Calculated properties

At the ωB97M-V/C-PCM//B3LYP-D4 level, the wet-etch step in which aqueous NH2O⁻ breaks the Ge-Si bond of the SiGe cluster model GeH2(OH)-SiH3 (adduct-free direct alternative to the lowest reaction path identified, at 1 M etchant with 3 more explicit waters) (remark: this method missed its lab check; rough, as a constrained structure stands in for a saddle; ωB97M-V's barriers for Ge and SiGe are far above those from measured etch rates) shows a Gibbs energy barrier at 25 °C (largest rise from the reactants or any minimum reached first) of 85.4 kJ/mol.
According to TASK, a Si vacancy near the interface of HfO2/SiO2 on Si (001) (in Si, d = 4.4 Å from interface 1 (top Si(001) face/SiO2), site CN = 4 (Si)) (remark: one site in one model; one charge is only metastable; the defect moves or rebonds away from this site; a nearby site is lower; a lower state of another sort isn't counted; not converged with the cell's size; the same calculation in HSE06 missed its lab check) has a transition level above valence band of Si (+2/+1) of -0.06 eV.
At the rev-vdW-DF2 level, interstitial C in the subsurface of Al-terminated NiAl(100) (1.5 C nm⁻², minimum-energy site for 2.15 Å ≤ depth ≤ 4.3 Å) shows a largest displacement of a host atom of 0.45 Å and a strain energy of the host lattice of 1.06 eV.
According to HSE06 on r²SCAN geometries, an O atom (bonded to 2 Ga and 2 Zn; 3.08 Å from the defect) at an O vacancy holding one H (charge +1; as H on metal; the missing O was bonded to 4 Zn; nearest metals Zn at 1.7 Å, Zn at 1.9 Å, Zn at 2.1 Å, Zn at 2.4 Å and Zn at 3.4 Å) in amorphous Ga-Zn oxide (Ga:Zn = 1:2) (remark: such values missed their lab check; a learned potential made the glass) has a quadrupole coupling C_Q of ¹⁷O of 2.17 MHz.
According to HSE06 on r²SCAN geometries, a Zn atom (with a share of the trapped electrons; neighbours O at 1.97, 2.00 and 2.04 Å; nearest metal In at 2.56 Å; 4.96 Å from the defect) at interstitial H (charge -1; as a hydroxyl; nearest metals Zn at 2.6 Å, In at 2.9 Å, In at 2.9 Å, Ga at 3.0 Å and In at 3.1 Å) in a-In–Ga–Zn–O with cation ratio In:Ga:Zn = 3:1:1 (remark: such values missed their lab check; a learned potential made the glass; it may ionize in a larger cell; metals trap two of the electrons, and in HSE06 such forms are almost never as stable as charge +1; the sign means little, as η is near 1) has a quadrupole coupling C_Q of ⁶⁷Zn of -10.7 MHz and a field-gradient asymmetry η of 0.95.
At the r²SCAN+rVV10 level, a 3-atom Rh cluster on bare Si(100), with buckled dimers (p(2×2)) (lowest form found, including any reaction with the surface) (remark: this method missed its lab check; an atom lies within the surface; the lowest form lies wholly beneath the top layer; it reacts with the surface, and a lower structure may well be missing) shows a binding energy per atom against isolated adatoms (positive if bound) of 1.03 eV and an energy per atom relative to the bulk metal of -0.56 eV.
At the HSE06 on r²SCAN geometries level, an O atom (bonded to 5 Zn at 1.99 to 2.34 Å) in a-Ga-Zn-O (cation ratio Ga:Zn = 1:5) (melt-quench model no. 5, without defects) (remark: such values missed their lab check; a learned potential made the glass) shows a quadrupole coupling C_Q of ¹⁷O of -1.14 MHz.
At the TASK on r²SCAN+rVV10 geometries level, (001)-oriented polar orthorhombic ZrO2 (space group Pca2_1) between short-circuited (110)-oriented tungsten electrodes (8 cation planes thick, bcc W strained to fit the film, abrupt single-domain model, polarization counted from cubic fluorite, with 1/2 O removed for each outermost cation at its top interface, polarized toward the top interface) (remark: not checked against measurements) shows a shift of the top interface's electron barrier from the stoichiometric interface's of -0.65 eV.
At the HSE06-D3(BJ) level, the band of the C-H stretch of CH3 bonded to N (the 6th highest in wavenumber of 6 such; one mode per cell) at the reacting site after the step Hf(NMe2)4 → Hf(NMe2)3* + NMe2* on bare AlN(10-10) (0.9 nm² cell) (remark: the product may have lower forms) shows a mean length of the stretching bonds of 1.131 Å.
At the hybrid DFT (HSE06) level, Fe on Ga's site next to Ge on Ga's site in wurtzite GaN (P63mc) (charge +1, spin 5/2, about Cs symmetry, nucleus: Ga with 4 N at 1.94 to 1.95 Å, 3.19 Å from the atom with the most spin, mean of 2 alike) shows a quadrupole coupling eQVzz/h of ⁶⁹Ga of -2.71 MHz, a field-gradient asymmetry η of 0.82, a net spin on the atom (in its Voronoi cell) of 0.009 electrons, a net s spin on the atom (in its PAW sphere) of 0.002 electrons, a net p spin on the atom (in its PAW sphere) of 0.005 electrons and a net d spin on the atom (in its PAW sphere) of 0.004 electrons.
At the HSE06-D3//r²SCAN+rVV10 level, HNMe2 adsorbed on fluorinated wurtzite ZnO(0001), with 5.6 bridging F per nm² (molecularly adsorbed at 0.92 per nm²) (remark: not checked against measurements; the slab has an unscreened polarization field; a bond of the surface opens) shows an adsorption energy (negative if bound) of -1.70 eV.
According to RPBE ΔSCF on r²SCAN+rVV10 geometries, an O atom (in C4H10O3P; bonded to P, and to 2 Mo of the surface) of reacted BuPO3H2 (split into C4H10O3P (on Mo) and H (on O)) on half-monolayer (2×1) phase of O in triply coordinated sites on Mo(110) (adsorbate coverage of 0.55 per nm²) (remark: its lab check passed, but had no case like this; other products may be lower) has a core-level O 1s binding energy (from the Fermi level, calibrated to one measured line) of 531.72 eV.
At the ωB97M-V//ωB97X-D3(BJ) level, the gas-phase dissociation Hf(NMe2)2⁺ → Hf(NMe2) + NMe2⁺ (rearranged) (remark: not checked against measurements) shows a dissociation energy at 0 K of 3.77 eV.
At the PBEsol at r²SCAN's lattice level, Hf on In's site next to interstitial O in bixbyite In2O3 (Ia-3) (charge -1, C1 symmetry, local vibrational mode: the 3rd highest of 5, mostly of atoms other than the defect's O) (remark: its lab check passed, but had no case like this; may lie within the host's longitudinal optical band) shows a harmonic wavenumber (80-site cell, one k-point) of 662 cm-1.
According to DFT (r2SCAN), a free-standing 3.02 nm thick (111) film of ScAl (Pm-3m) (31 atomic layers, both faces Al-terminated, 300 K, current along [10-1], by projection on atomic spheres) has a share of the ballistic conductance (layer 13 from the top, Al) of 0.6 %, a share of the ballistic conductance (layer 14 from the top, Sc) of 6.7 %, a share of the ballistic conductance (layer 15 from the top, Al) of 0.6 % and a share of the ballistic conductance (layer 16 from the top, Sc) of 6.4 %.
According to r²SCAN on r²SCAN+rVV10 geometries, intact adsorbed MeOH on chlorinated rutile TiO2(110), with 2.6 terminal Cl and 2.6 bridging Cl per nm² (coverage 0.87 per nm²) has a shift of the vacuum level by the adsorbate (relative to the adsorbate-free surface) of -0.51 eV.
At the transition-state theory on PBEsol with r²SCAN+rVV10's prefactor level, a single Co adatom at a triangular-microfacet step edge (B step) on the (111) face of Ir (remark: the same calculation in r2SCAN+rVV10 missed its lab check on barriers) shows a rate per path of hopping along the step's foot (25 °C) of 1500 s⁻¹, a rate per path of hopping along the step's foot (100 °C) of 100000 s⁻¹, a rate per path of hopping along the step's foot (250 °C) of 1.3e+07 s⁻¹ and a rate per path of hopping along the step's foot (400 °C) of 2e+08 s⁻¹.
According to ωB97X-D3(BJ), the transition state of the gas-phase oxidative addition Rh(C2H4)2(acac) + CH3CH2I → Rh(C2H4)2(C2H5)(acac)I (singlet path; acac: acetylacetonate) has a C-I distance (breaking bond) of 2.56 Å, a C-I Mayer bond order (breaking bond) of 0.56, a Rh-C distance (forming bond) of 2.57 Å, a Rh-C Mayer bond order (forming bond) of 0.39, a Rh-I distance (forming bond) of 2.67 Å and a Rh-I Mayer bond order (forming bond) of 0.67.
According to DFT (r2SCAN), Ni at the Σ17 (410)[001] symmetric tilt grain boundary in fcc Cu (substituting for Cu 2.2 Å from the boundary plane, one solute atom per 0.79 nm²) (remark: this method missed its lab check) has a segregation energy from a substitutional site in bulk Cu (negative if bound) of 0.05 eV.
According to hybrid DFT (HSE06), substitutional Sr on the Hf site in polar orthorhombic HfO2 (Pca21) (total magnetic moment 2 μB for q = +2 and 1 μB for q = +1, metastable configuration at q = +1) (remark: the same atoms are lower as another defect; from an extrapolated curve; such values missed their lab check) has a relaxation energy (charge +2, from the geometry of charge +1) of 1.16 eV and a Huang Rhys factor (charge +2, from the geometry of charge +1) of 34.
According to r²SCAN with HSE06 band edges, Cu on Bi's site in Aurivillius-phase SrBi2Ta2O9 (Cmc21) (with the pure elements as reservoirs) (remark: not checked against measurements) has a formation energy with Fermi level in mid gap of 2.47 eV and a most stable charge with Fermi level in mid gap of -1 e.
At the rev-vdW-DF2 level, the reaction [CH3][N]1[SiH]2[N]([CH3])[C]12[CH3]* → [CH3][N]1[Si]2[N]([CH3])[C]12[CH3]* + H* on Ni/Si-terminated NiSi(010) (axes b < a < c) (remark: it probably has a faster way to split) shows a Si-H distance in the transition state (breaking bond) of 2.02 Å, a magnitude of the transition state's imaginary frequency (rigid slab) of 320 cm-1, a net Bader charge on the adsorbate in the transition state of 0.16 e and a zero-point correction to the forward barrier of -0.07 eV.
At the rev-vdW-DF2//r²SCAN+rVV10 level, the reaction Ni* + F* + Si(CH3)3(OCH3)(g) → Ni(OCH3)* + SiF(CH3)3(g) at a top Ni atom (originally bonded to 5 F) on (110)-oriented NiF2 surface (in-plane supercell area: 1.20 nm2) (remark: not checked against measurements) shows a reaction energy of the ligand's uptake of -0.73 eV.
According to BEEF-vdW on rev-vdW-DF2 geometries, an ordered monolayer of the thiol C11H25NS (R-SH → RS* + ½ H2, R = 11-aminoundecyl) on bare (111)-oriented silver surface (Γ = 4.63 molecules nm⁻², 1/cell) (remark: this kind of calculation missed its lab check; without the metal adatoms that real thiolates bind; such changes were mostly too negative) has a change in work function on coating of -0.82 eV.
According to ωB97X-D3(BJ), gaseous MoH(N(SiH3)2)(CO)5 has a dipole moment of 2.03 D.
According to DD-PBE0 on HSE06 geometries, substitutional Tc on the Zr site in m-ZrO2 (charge -1, spin 1, about C1 symmetry, nucleus: O with 1 Tc at 2.00 Å and 2 Zr at 2.06 to 2.10 Å, 2.0 Å from the atom with the most spin) has an isotropic ¹⁷O hyperfine coupling a of -1.20 MHz, an axial ¹⁷O hyperfine coupling b (A∥ = a + 2b) of -3.22 MHz, a quadrupole coupling eQVzz/h of ¹⁷O of -2.33 MHz and a net spin on the atom (in its Voronoi cell) of 0.069 electrons.
According to BEEF-vdW on rev-vdW-DF2 geometries, an ordered monolayer of the carboxylic acid C3H6O2 (R-COOH → RCOO* + ½ H2, R = ethyl) on bare (111)-oriented platinum surface (Γ = 4.28 molecules nm⁻², 2/cell) (remark: this kind of calculation missed its lab check; such changes were mostly too negative) has a change in work function on coating of -1.84 eV.
At the DFT (r2SCAN) level, an O atom (bonded to 1 In, 1 Ga and 2 Zn; 2.89 Å from the defect) at an O vacancy holding one H (charge -1; as H on metal; the missing O was bonded to 1 In, 1 Ga and 2 Zn; nearest metals Ga at 1.5 Å, Zn at 1.9 Å, In at 2.0 Å, Zn at 2.7 Å and Zn at 2.8 Å) in a-In–Ga–Zn–O with cation ratio In:Ga:Zn = 5:1:6 (remark: not checked against measurements; a learned potential made the glass; it may ionize in a larger cell; metals trap two of the electrons, and in HSE06 such forms are almost never as stable as charge +1; without the cell's charged background, about 0.2 eV higher per unit of positive charge; with the core hole its sign may differ) shows an initial-state O 1s binding-energy shift (relative to its element's mean in the defect-free film) of 0.14 eV and an initial-state O 1s binding-energy shift (relative to the same atom without the defect) of -0.01 eV.
According to CCSD(T)//ωB97X-D3(BJ), the gas-phase dissociation YCl2(OiPr) → YCl2 + OiPr (remark: not checked against measurements) has a bond dissociation energy at 0 K of 5.26 eV.
According to rev-vdW-DF2, AlCl3 on Al/Co-terminated CoAl(110) with 6.6 preadsorbed CO per nm² (periodic surface cell of 0.91 square nanometres) (remark: this method missed its lab check on clean surfaces; the layer rearranges into a higher form than its reference, and a lower one may exist) has an adsorption energy (negative if bound) of -1.36 eV.
At the r²SCAN+rVV10 level, the etch step CCl4(g) → CCl3 (on 2 Ti) + Cl (on 1 Ti), where the CCl3 is held only through its Cl, with no bond from its C to the surface (CCl4 breaking its C-Cl bond) on clean tetragonal SrTiO3(001) with TiO2 as the outermost layer (in-plane supercell area: 1.21 nm2) (remark: not checked against measurements) shows an adsorption energy before reaction (negative if bound) of -0.70 eV, a reaction energy (from the separated reactants to the product) of 0.24 eV and an energy of the same dissociation (from the separated reactants to its lowest product found, which may be bonded otherwise than in the equation) of -2.80 eV.
At the RPBE ΔSCF on r²SCAN+rVV10 geometries level, a C atom (bonded to 2 H, C and Al, and to Ta of the surface; one of 2 alike) of intact adsorbed AlEt3 on distorted cubic TaN(100) without adsorbates (adsorbate coverage of 0.65 per nm²) (remark: not checked against measurements; the thin slab distorts; the surface is metastable, as it has a lower form; the slab is probably too thin, so it may be 0.4 eV off) shows a core-level C 1s binding-energy shift (relative to C bonded to 2 H, C and Al in gaseous AlEt3, after adding the adsorbate-free surface's work function) of -1.45 eV.